[MACE-MPA-0 (machine-learned potential)] Zn2GaSn (space group Pmma): volume = 19.6 Å³ per atom
[DFT (r2SCAN)] Mn3Ni2 (space group P4/mmm) (remark: doubtful: it relaxed to a cell whose proportions differ from the given one's by over 8%): magnetic moment = 2.16 μB per atom
[r2SCAN+D3(BJ)] trigonal HfMoS6Zr (space group No. 149) (remark: doubtful: the cells may be in different spin or electronic states, so their differences needn't come from the stated change): lattice constant a = 6.053 Å, density = 5.029 g/cm³, mean distance to the nearest neighbour = 2.466 Å
[MACE-MPA-0 (machine-learned potential)] Pb3Cd2S5 (space group I4/mmm) (remark: without LO-TO splitting): highest zone-center phonon = 279 cm⁻¹
[r2SCAN+rVV10] monoclinic MnPtSe4 (space group No. 12): magnetic moment = 0.51 μB per atom
[SevenNet-l3i5 (machine-learned potential)] trigonal Co2Nb3NiSi3 (space group No. 156), [0001] axis strained by +2%, remaining dimensions unchanged: energy relative to the unstrained cell = 3.135 meV/atom, uniaxial stress, positive in tension = 3.266 GPa
[hybrid DFT (HSE06)] ZrTa2SiC4 (space group P3m1): elastic constant C33 = 259.3 GPa, elastic constant C44 = 50.63 GPa, Poisson's ratio (Hill average) = 0.354, longitudinal speed of sound in a polycrystal = 5.802 km/s, transverse speed of sound in a polycrystal = 2.754 km/s, elastic Debye temperature = 386.9 K
[optB86b-vdW] cubic MoP2 (space group No. 205): magnetic moment = 0.67 μB per atom